Calculated properties

La2Nb3Si4 (Pnma, #62) / DFT-r2SCAN / volume: 20 Å³/atom
InAl3N4 (Pmn21) / DFT-HSE06 / computed band gap: 4.0 eV
CuAuGa2O4 (P-6m2, #187) / DFT-r2SCAN / shear modulus: 63 GPa / Young's modulus: 169 GPa
TiSnMoO7 (P21/c, #14) / r2SCAN+rVV10 / density: 5.38 g/cm³ / energy above competing phases: 43 meV/atom / cohesive energy: 5.83 eV/atom
Li2Ta5Os3Ir3Al2Sn3 (C2, #5), (11-1) facet / DFT-r2SCAN (remark: may be polar) / surface energy: 2.3 J/m2
LiGaSn (P63mc, #186), (11-20) facet / DFT-r2SCAN / work function: 3.9 eV
MnAg3Sn4 (P-3m1, #164) / DFT-r2SCAN / formation energy: 0.1 eV/atom
SrZrW2N6 (C2/c, #15), (22-1) facet / DFT-r2SCAN (remark: perhaps lowered by a distortion) / surface energy: 1.2 J/m2
AcO (P3m1, #156) / r2SCAN+rVV10 (remark: the magnetic order is undecided) / largest atomic moment: 0.12 μB / magnetisation: 0.02 T / size of the spin polarisation at Fermi level: 19 %
TiMo3C4 (R3m, #160) / DFT-r2SCAN / volume: 10 Å³/atom
Ru3Zn (P-3m1), (0001) surface / DFT-r2SCAN / surface energy: 1.0 J/m2
CuZn3B6O13 (Cm, #8) / r2SCAN+U / bulk modulus: 199 GPa